{"compound": "Ta2NbMo3", "space_group": "P4/mmm, #123", "method": "LDA", "calculated band gap Eg [eV]": 0.00}
{"compound": "CaFe2BiO6", "space_group": "R3", "system": "no spin", "method": "r2SCAN", "volume per atom [Å³ per atom]": 10.5}